Simulation summary

compound, symmetry, theory, 450 nm reflectance [%], 550 nm reflectance [%], 633 nm reflectance [%], 650 nm reflectance [%]
Ho5Ir3, P63/mcm, r²SCAN, 52, 52, 59, 59
Ca-La-Cu-Au compound CaLaCuAu, "F4̄3m, cubic", r²SCAN, 43, 48, 49, 48
Ti-Fe-Ru compound Ti₆Fe₅Ru, "Immm, orthorhombic", r²SCAN, 61, 59, 59, 58
Sr₂FeZrO₆ (strontium iron zirconium oxide), "Fm3̄m, cubic", r2SCAN+U, 12, 6, 7, 7
Y-Rh-Ir-In compound Y₃Rh₂IrIn₃, "P6̄2m, hexagonal", r²SCAN, 53, 47, 45, 46
Y-Mg-Ag compound Y₂MgAg₅, "I4/mmm, tetragonal", r²SCAN, 56, 56, 59, 59
YRuSb2, P4/nmm, r²SCAN, 48, 52, 56, 57
Au-Bi compound Au₅Bi₄, "I4/mmm, tetragonal", r²SCAN, 63, 66, 67, 67
Hf-Zr compound HfZr₂, "Pnma, orthorhombic", r²SCAN, 60, 62, 60, 59
Hf-Rh-Sn compound HfRhSn, "P6̄2c, hexagonal", r²SCAN, 50, 51, 51, 51
Y-Sc-Ag-Au compound YScAgAu, "F4̄3m, cubic", r²SCAN, 19, 46, 56, 57
Ti-Cu-Au compound TiCu₅Au₆, "Immm, orthorhombic", r²SCAN, 66, 71, 70, 70